Computed values

Al2NP (R3m, #160) by DFT-LDA -> lowest zone-center optical phonon frequency (negative if imaginary) 149.3 cm⁻¹
LuScO2Br2 (P4mm), -3.6% biaxial strain in the (001) plane, other dimensions held by SevenNet-l3i5+D3(BJ) (machine-learned potential) -> lowest zone-center optical phonon frequency (negative if imaginary) 68.14 cm⁻¹
beta-Sn3N4 (P63/m, #176) by PET-OMat-S+D3(BJ) (machine-learned potential) -> lowest zone-center optical phonon frequency (negative if imaginary) -205.2 cm⁻¹
MoZrO6 (Pmm2, #25) by PET-OMAD-S (machine-learned potential) -> lowest zone-center optical phonon frequency (negative if imaginary) -170.1 cm⁻¹
Mg2SnSiN4 (I-4) by GGA-PBEsol -> lowest zone-center optical phonon frequency (negative if imaginary) 225.7 cm⁻¹
fluorite HfH2 by r²SCAN -> lowest zone-center optical phonon frequency (negative if imaginary) 1065 cm⁻¹
NiPt2Co (Cm, #8) by EAM (force field) -> lowest zone-center optical phonon frequency (negative if imaginary) 79.42 cm⁻¹
Ge9Si (I-4m2, #119), sheared by +1.5% between the [100] and [001] axes by Tersoff (force field) -> lowest zone-center optical phonon frequency (negative if imaginary) 81.41 cm⁻¹
Sn2Ge3SiN8 (Cm, #8), +1.5% biaxial strain in (001), no Poisson relaxation by PET-OMAD-S (machine-learned potential) -> lowest zone-center optical phonon frequency (negative if imaginary) 121.8 cm⁻¹
InGaN2 (P-4m2, #115), at 1.5 GPa by DFT-LDA -> lowest zone-center optical phonon frequency (negative if imaginary) 146.3 cm⁻¹
tetragonal LaOF, uniaxially strained by -1.2% along [110] by GGA-PBEsol -> lowest zone-center optical phonon frequency (negative if imaginary) 124.3 cm⁻¹, average high-frequency dielectric constant 3.648, long-wavelength index of refraction (isotropic average) 1.910
SbScSe2Te (R3m, #160) by PBE+D3(BJ) -> lowest zone-center optical phonon frequency (negative if imaginary) 52.23 cm⁻¹
Cu8S7Se (P3m1) by SevenNet-l3i5 (machine-learned potential) -> lowest zone-center optical phonon frequency (negative if imaginary) 24.32 cm⁻¹
Zn2K (Fd-3m, #227) by GGA-PBE -> lowest zone-center optical phonon frequency (negative if imaginary) 21.68 cm⁻¹
Mg5STe4 (R3m) by SevenNet-l3i5 (machine-learned potential) -> lowest zone-center optical phonon frequency (negative if imaginary) 27.68 cm⁻¹
PbSrF4 (R-3m) by optB88-vdW -> lowest zone-center optical phonon frequency (negative if imaginary) 63.39 cm⁻¹
wurtzite CdS (P63mc), +3% biaxial strain in the (0001) plane, other dimensions held by Stillinger-Weber (force field) -> lowest zone-center optical phonon frequency (negative if imaginary) 93.86 cm⁻¹
Cu5MgS6 (Cm, #8) by PET-OMat-S (machine-learned potential) -> lowest zone-center optical phonon frequency (negative if imaginary) 61.56 cm⁻¹
NbSiAs (P4/nmm) by GGA-PBEsol -> lowest zone-center optical phonon frequency (negative if imaginary) 103.8 cm⁻¹
Ga2Sc5N7 (C2/m, #12) by SevenNet-l3i5 (machine-learned potential) -> lowest zone-center optical phonon frequency (negative if imaginary) -87.47 cm⁻¹
AlSc8BN10 (R-3m, #166) by PET-OMAD-S (machine-learned potential) -> lowest zone-center optical phonon frequency (negative if imaginary) -513.0 cm⁻¹
NbMnAs2 (P-3m1, #164) by PET-OMat-S (machine-learned potential) -> lowest zone-center optical phonon frequency (negative if imaginary) 167.6 cm⁻¹
Ga5ScN6 (Cm, #8) by GFN1-xTB (tight binding) -> lowest zone-center optical phonon frequency (negative if imaginary) 71.45 cm⁻¹
PtZrS4, sheet by GGA-PBEsol -> lowest zone-center optical phonon frequency (negative if imaginary) -130.4 cm⁻¹
La2AsF2Cl (P4mm, #99) by r²SCAN -> lowest zone-center optical phonon frequency (negative if imaginary) 71.29 cm⁻¹
W3MoFe8 (P3m1) by EAM (force field) -> lowest zone-center optical phonon frequency (negative if imaginary) 91.06 cm⁻¹
InTe (P63/mmc) by PBE+D3(BJ) -> lowest zone-center optical phonon frequency (negative if imaginary) 12.83 cm⁻¹
stannite SnZnCu2Se4, at 4 GPa by GGA-PBEsol -> lowest zone-center optical phonon frequency (negative if imaginary) 47.86 cm⁻¹
YScB2N4 (Cm) by SevenNet-0 (machine-learned potential) -> lowest zone-center optical phonon frequency (negative if imaginary) 82.47 cm⁻¹
WC-type TaN by GGA-PBEsol -> lowest zone-center optical phonon frequency (negative if imaginary) 531.9 cm⁻¹
VGaO4 (Pmc21, #26) by PET-MAD-S 1.6 (machine-learned potential) -> lowest zone-center optical phonon frequency (negative if imaginary) -289.2 cm⁻¹
HfZrO4 (P21/c, #14), uniaxially strained by -2.25% along [001] by r²SCAN -> lowest zone-center optical phonon frequency (negative if imaginary) 89.35 cm⁻¹